PbSi<sub>2</sub> [C2/m], (001) plane strained biaxially by +0.8% | PBE | cell parameter a: 13.98 Å | cell parameter along the b axis: 4.225 Å | unit cell dimension c: 6.016 Å | mass per unit volume: 5.442 g cm⁻³ | ⟨d<sub>NN</sub>⟩: 2.476 Å | shortest Pb–neighbor distance in the first coordination shell: 2.688 Å
TiCoGe [P-62m] | PBE | cell parameter a: 6.172 Å | unit cell dimension c: 3.757 Å | mass per unit volume: 7.211 g cm⁻³ | ⟨d<sub>NN</sub>⟩: 2.468 Å | shortest Co–neighbor distance in the first coordination shell: 2.389 Å | longest center-to-vertex distance in the Co coordination polyhedron: 2.980 Å; vs experimental value: a = 6.222, c = 3.727 Å (Fe2P type, hexagonal, X-ray diffraction)
Ni3Ge3Si4 [Im-3m] | PBE | cell parameter a: 8.318 Å
CdZn<sub>5</sub>S<sub>6</sub> [P3m1] | LDA | cell parameter a: 3.782 Å | unit cell dimension c: 18.79 Å | mass per unit volume: 4.508 g cm⁻³ | ⟨d<sub>NN</sub>⟩: 2.307 Å
GeSe, sheet, -2% uniaxial strain in its plane, at right angles to a shortest lattice vector | PBEsol | cell parameter a: 3.974 Å | cell parameter along the b axis: 3.970 Å | ⟨d<sub>NN</sub>⟩: 2.504 Å | z<sub>max</sub> − z<sub>min</sub> of the atomic positions: 2.670 Å | shortest Se–neighbor distance in the first coordination shell: 2.504 Å | longest center-to-vertex distance in the Se coordination polyhedron: 2.689 Å
GeSSe [P3m1], -1% strain applied along the [11-20] axis | PBE+D3(BJ) | cell parameter a: 3.504 Å | unit cell dimension c: 11.76 Å | mass per unit volume: 4.912 g cm⁻³ | ⟨d<sub>NN</sub>⟩: 2.487 Å | shortest S–neighbor distance in the first coordination shell: 2.434 Å | longest center-to-vertex distance in the S coordination polyhedron: 2.457 Å; vs experimental value: unstrained GeSSe (α): density 4 g/cm³
HfZrNb2O8 [P-4m2], -3% biaxial strain in the (001) plane | PBE | cell parameter a: 3.478 Å | unit cell dimension c: 10.52 Å | mass per unit volume: 7.613 g cm⁻³ | ⟨d<sub>NN</sub>⟩: 2.023 Å | shortest Nb–neighbor distance in the first coordination shell: 2.008 Å | longest center-to-vertex distance in the Nb coordination polyhedron: 2.012 Å
RuPdGe2 [Pmn21], -0.75% biaxial strain in the (100) plane | r2SCAN | cell parameter a: 3.261 Å | cell parameter along the b axis: 5.710 Å | unit cell dimension c: 6.527 Å | mass per unit volume: 9.641 g cm⁻³ | ⟨d<sub>NN</sub>⟩: 2.468 Å | shortest Pd–neighbor distance in the first coordination shell: 2.448 Å
rhombohedral In<sub>2</sub>O<sub>3</sub>, (0001) plane strained biaxially by +1.5% | PBEsol | cell parameter a: 5.601 Å | unit cell dimension c: 14.32 Å | mass per unit volume: 7.111 g cm⁻³ | ⟨d<sub>NN</sub>⟩: 2.148 Å | shortest O–neighbor distance in the first coordination shell: 2.148 Å | longest center-to-vertex distance in the O coordination polyhedron: 2.272 Å; vs experimental value: unstrained In2O3 (hexagonal, R-3c): density 7.311 g/cm³; unstrained In2O3 (α, corundum, R-3c): a = 5.487, c = 14.51 Å
cubic BaZrO<sub>3</sub> [Pm-3m] | LDA | cell parameter a: 4.161 Å | mass per unit volume: 6.375 g cm⁻³ | ⟨d<sub>NN</sub>⟩: 2.253 Å | shortest Ba–neighbor distance in the first coordination shell: 2.942 Å | longest center-to-vertex distance in the Ba coordination polyhedron: 2.942 Å; vs experimental value: a = 4.181 Å (cubic perovskite), density 6.26 g/cm³ (pycnometry)
SiC [Pmma] | PBE | cell parameter a: 2.612 Å | cell parameter along the b axis: 3.422 Å | unit cell dimension c: 4.806 Å | mass per unit volume: 3.101 g cm⁻³ | ⟨d<sub>NN</sub>⟩: 1.763 Å | d<sub>min</sub>(Si–any atom): 1.958 Å; vs experimental value: SiC (phase not stated): density 3.21 g/cm³ (pore-free)
cinnabar HgTe | PBEsol | cell parameter a: 4.517 Å | unit cell dimension c: 10.17 Å | mass per unit volume: 9.102 g cm⁻³ | ⟨d<sub>NN</sub>⟩: 2.743 Å | shortest Hg–neighbor distance in the first coordination shell: 2.743 Å | longest center-to-vertex distance in the Hg coordination polyhedron: 3.092 Å; vs experimental value: HgTe (zincblende, F-43m): density 8.2 g/cm³